Calculated properties

H/Si(100)-(2×1) at 1 ML coverage (one H on each dimerized Si), band of the bend of CH bonded to two C (mixed with the C-C stretch of CH bonded to two C; the 3rd highest in wavenumber of 7 such; 2 modes per cell) at the reacting site after the step Si-H* + CoCp2 → Si-C5H5* + CoH(C5H5), 1.2 nm² cell by GGA-PBEsol (remark: not checked against measurements; the product may have lower forms) => out-of-plane IR intensity per cell 3.3 km/mol